1. VSnTl₂F₆ (space group Pmmn): r2SCAN+U μ_0M_s 0.19 T
2. PdRhHfSc (space group F4̄3m): r2SCAN (remark: metallic, and in good metals electrons carry most of the heat) bulk-to-shear modulus ratio 3.82, longitudinal wave speed c_L 4.51 km s⁻¹, S-wave velocity V_S 1.99 km s⁻¹, mean sound velocity v_m 2.24 km s⁻¹, Debye temperature 257 K, κ_ph,min 0.70 W/m·K